[r2SCAN+rVV10] clean (100) surface of MgO, surface Mg atom (bonded to H and 5 O; 0.1 Å above the adsorbate-free surface's top heavy atom; one of 3 alike) beside reacted trisilylamine (rearranged), coverage 0.71 per nm² (remark: other products may be lower): magnesium–hydrogen bond length = 2.00 Å, minimum Mg–O bond length = 2.05 Å, longest Mg–O bond length = 2.20 Å